Simulation summary

[MS1] Ir1 O4 Ru1 (Pmn21, orthorhombic), -1.2% (001) biaxial strain (remark: doubtful: the average over energy may be far from the value at the Fermi level itself, and can even change the other way): mean density of states in a window of roughly ±0.4 eV centred on EF = 0.442 states/eV per atom